{"compound": "SrAu3Ge", "space_group": "P4/nmm, tetragonal", "method": "r²SCAN", "net spin moment [μ_B/atom]": 0.00}